Q: What does r2SCAN+rVV10 give for O adsorbed on clean Au(111), coverage 27.5 nm⁻² (0.87 nm² cell) (remark: a rebuilt layer, which a real surface needn't reach)?
A: The mean Bader charge (added O bonded to 3 Au, with at least one of those over 0.6 Å above it) is -0.82 e and the mean O-Au bond length (added O bonded to 3 Au, with at least one of those over 0.6 Å above it) is 2.043 Å.

Task: estimate the BEEF-vdW on rescaled rev-vdW-DF2 geometries result for the CoAl(110) slab with one S atom substituted at the Co site 4.1 Å below its Al/Co-terminated surface (remark: the same calculation in rev-vdW-DF2 missed its lab check on pure metals).
Answer: substitution energy (S taken from gaseous H2S minus H2, Co returned to ferromagnetic solid Co) 2.96 eV

Task: estimate the result of a mean-field microkinetic model on rev-vdW-DF2 (worse than guessing on published processes) for three-step thermal ALD of Pt on the Pt(111) surface with sequential PtF$_{6}$, CH$_{3}$CH$_{2}$I and H$_{2}$ exposures (doses: 10 Pa for 2 s then 100 Pa for 10 s then 100 Pa for 10 s, with 5 s purges) (remark: this model missed its lab check; the precursor may go on decomposing, so the real window may end far lower; the film may be impure; by-products leave only because the model's crowding weakens their binding; near this end, the outcome rests on a by-product's vapour pressure, which is very unsure).
Answer: lowest temperature of the ALD window (scanned from 50 to 400 °C) 50 °C

Task: estimate the ωB97M-V/C-PCM//B3LYP-D4 result for hydrolysis of the Si–O bond in the SiO$_{2}$ cluster model Si(OH)F$_{2}$-OSiH$_{3}$ by H2O in aqueous solution (1 further explicit water, in pure water, associative path) (remark: this method missed its lab check; in ωB97M-V/SMD it lies below a neighboring minimum, so is no barrier from that side).
Answer: Gibbs energy of the third transition state relative to the separated reactants (H transfer, 25 °C) 64.9 kJ/mol and Gibbs energy of the fourth transition state relative to the separated reactants (Si-O breaks, 25 °C) 37.7 kJ/mol